With HSE06 on r2SCAN geometries, we obtain for a Zn atom (bonded to 4 O; 3.74 Å from the defect) at an O vacancy holding one H (charge +1; as H on metal; the missing O was bonded to 1 Ga and 2 Zn; nearest metals Zn at 1.6 Å, Zn at 1.9 Å, Ga at 2.8 Å, Ga at 3.2 Å and Ga at 3.4 Å) in a-Ga-Zn-O (cation ratio Ga:Zn = 1:1) (remark: such values missed their lab check; a learned potential made the glass; includes a lasting rearrangement of the glass; the sign means little, as η is near 1) a ⁶⁷Zn quadrupolar coupling constant C_Q of -11.4 MHz.